First-principles data

YAs/InGaAs2(001) interface; r2SCAN with HSE06 band edges (remark: this method failed a lab check: a barrier's change between two contacts on one III–V crystal; this method failed a lab check: a barrier's change between two nitrides or other such compounds on Si or Ge); electron barrier 0.100 eV; hole barrier 0.419 eV
hexagonal AlN(10-10)/trigonal MgAl2C2(10-11) stack; r2SCAN+rVV10; work of separation 1.48 J/m²; shortest distance across 1.93 Å; interface dipole 0.0280 eV